First-principles data

Ti2HfIn (Cmmm, No. 65)
functional: r2SCAN
density of states within about 0.4 eV of the Fermi energy: 1.068 states/eV per atom
maximum zone-centre phonon frequency ω_max of the modelled cell: 249.9 cm^-1

Nb3W (Pm-3n, No. 223)
functional: r2SCAN
density of states within about 0.4 eV of the Fermi energy: 1.135 states/eV per atom

Ti3ZnAl2 (P4/mmm)
functional: LDA
density of states within about 0.4 eV of the Fermi energy: 0.894 states/eV per atom

La3SbBiAs (C2/c, No. 15)
functional: WC
density of states within about 0.4 eV of the Fermi energy: 0.218 states/eV per atom
energy of mixing ΔE_mix (reference states: La3SbAs2 and La3SbBi2, both in space group Immm): 14.23 meV atom⁻¹

WRu3Si2 (P4/mmm, No. 123)
functional: optB86b-vdW
density of states within about 0.4 eV of the Fermi energy: 0.437 states/eV per atom

Pb2CGe (P3m1, No. 156)
functional: r2SCAN+SOC
density of states within about 0.4 eV of the Fermi energy: 0.256 states/eV per atom

TiNb3Pd8 (Immm, No. 71)
functional: PBEsol
density of states within about 0.4 eV of the Fermi energy: 0.605 states/eV per atom
maximum zone-centre phonon frequency ω_max of the modelled cell: 232.0 cm^-1

Co4Al5Si3 (P-43m, No. 215)
functional: revTPSS
density of states within about 0.4 eV of the Fermi energy: 0.630 states/eV per atom

PdCdAu2 (F222)
functional: TM
density of states within about 0.4 eV of the Fermi energy: 0.268 states/eV per atom
energy of mixing ΔE_mix (reference states: PdAu3 and PdCd3, both in space group I4/mmm): -112.4 meV atom⁻¹

ZrSc2Fe3Pt6 (C2/m, No. 12)
functional: HISS
density of states within about 0.4 eV of the Fermi energy: 0.249 states/eV per atom
spin polarisation near the Fermi level: -26.23 %
largest local magnetic moment (spin contribution): 3.382 μ_B
energy of mixing ΔE_mix (reference states: ScFePt2 and ZrFePt2, both in space group P4/mmm): -5.943 meV atom⁻¹

Sr2CoIrIn4 (Amm2)
functional: HSE06
density of states within about 0.4 eV of the Fermi energy: 0.507 states/eV per atom
maximum zone-centre phonon frequency ω_max of the modelled cell: 172.7 cm^-1
energy of mixing ΔE_mix (reference states: SrIrIn2 and SrCoIn2, both in space group Cmcm): 5.784 meV atom⁻¹

Ta3Ni (Pm-3n, No. 223)
functional: HISS
remark: doubtful: the average over energy may be far from the value at the Fermi level itself, and can even change the other way
density of states within about 0.4 eV of the Fermi energy: 0.740 states/eV per atom

Nb2MoCN2 (Amm2, No. 38)
functional: r2SCAN
density of states within about 0.4 eV of the Fermi energy: 0.191 states/eV per atom
maximum zone-centre phonon frequency ω_max of the modelled cell: 662.5 cm^-1

Ti4Co2Al3Ga3 (I4/mmm, No. 139)
functional: r2SCAN
density of states within about 0.4 eV of the Fermi energy: 0.624 states/eV per atom
spin polarisation near the Fermi level: -4.58 %
maximum zone-centre phonon frequency ω_max of the modelled cell: 346.9 cm^-1
largest local magnetic moment (spin contribution): 0.705 μ_B
energy of mixing ΔE_mix (reference states: Ti2CoAl3 and Ti2CoGa3, both in space group P4/mmm): -6.990 meV atom⁻¹

Pd4Pt2Ge3 (Amm2)
functional: AM05
density of states within about 0.4 eV of the Fermi energy: 0.241 states/eV per atom

AlB2-type VB2 (P6/mmm)
functional: v2-sregTM
density of states within about 0.4 eV of the Fermi energy: 0.392 states/eV per atom

TiHf3SSe7 (P3m1, No. 156)
functional: LDA (VWN)
density of states within about 0.4 eV of the Fermi energy: 0.213 states/eV per atom

Cd4Sn2SeTe5 (P3m1), on the lattice of Pb4Sn2SeTe5
functional: PBEsol
density of states within about 0.4 eV of the Fermi energy: 0.179 states/eV per atom

TaRe3S4Se4 (P3m1, No. 156)
functional: LDA
density of states within about 0.4 eV of the Fermi energy: 0.757 states/eV per atom
largest local magnetic moment (spin contribution): 0.000 μ_B

In7N3Sb4 (R3, No. 146)
functional: r2SCAN
density of states within about 0.4 eV of the Fermi energy: 0.209 states/eV per atom

Ta2Ni4Al3Ge3 (I4/mmm, No. 139)
functional: r2SCAN+rVV10
density of states within about 0.4 eV of the Fermi energy: 0.290 states/eV per atom

Y4RuCo (I422)
functional: BLYP
density of states within about 0.4 eV of the Fermi energy: 1.091 states/eV per atom

Nb3Sn2S5Se5 (P3m1, No. 156)
functional: LDA
density of states within about 0.4 eV of the Fermi energy: 0.410 states/eV per atom

Sr7CaP4 (R3m, No. 160)
functional: rVV10
density of states within about 0.4 eV of the Fermi energy: 0.560 states/eV per atom
Hill shear modulus: 8.65 GPa
isotropic Young's modulus in the Voigt–Reuss–Hill (VRH) scheme: 22.31 GPa
maximum zone-centre phonon frequency ω_max of the modelled cell: 260.0 cm^-1
energy of mixing ΔE_mix (reference states: Sr2P and Ca2P, both in space group R-3m): 1.417 meV atom⁻¹
Hill-averaged Poisson ratio: 0.290

MgCd2Ti3Ru3Ir3 (Imm2, No. 44)
functional: PBEsol
density of states within about 0.4 eV of the Fermi energy: 0.810 states/eV per atom
Hill shear modulus: 77.74 GPa
isotropic Young's modulus in the Voigt–Reuss–Hill (VRH) scheme: 207.8 GPa
maximum zone-centre phonon frequency ω_max of the modelled cell: 352.7 cm^-1
energy of mixing ΔE_mix (reference states: MgTiRuIr and CdTiRuIr, both in space group F-43m): -4.400 meV atom⁻¹
Hill-averaged Poisson ratio: 0.336

AgGeSiAsP2 (P1)
functional: optB86b-vdW
density of states within about 0.4 eV of the Fermi energy: 0.173 states/eV per atom

W2Nb2SSe7 (P3m1, No. 156)
functional: TASK
density of states within about 0.4 eV of the Fermi energy: 0.375 states/eV per atom

MnFeCo2Ni8 (Fmm2, No. 42)
functional: HSE06
remark: doubtful: the cell isn't fully relaxed
density of states within about 0.4 eV of the Fermi energy: 0.240 states/eV per atom
spin polarisation near the Fermi level: -4.95 %
largest local magnetic moment (spin contribution): 3.997 μ_B

Pt2Si3Ge (Pm, No. 6)
functional: r2SCAN
density of states within about 0.4 eV of the Fermi energy: 0.321 states/eV per atom
maximum zone-centre phonon frequency ω_max of the modelled cell: 430.9 cm^-1
energy of mixing ΔE_mix (reference states: PtGe2 and PtSi2, both in space group Pnnm): 0.442 meV atom⁻¹

Nb8Ni3Ru (C2/m)
functional: N12
density of states within about 0.4 eV of the Fermi energy: 0.999 states/eV per atom

Hf3Ta2NbC6 (P-3m1, No. 164), at the lattice parameters of Ti3Ta2NbC6
functional: mBEEF
density of states within about 0.4 eV of the Fermi energy: 0.245 states/eV per atom

Nb3SeTe8 (C2/m, No. 12)
functional: TM
density of states within about 0.4 eV of the Fermi energy: 0.675 states/eV per atom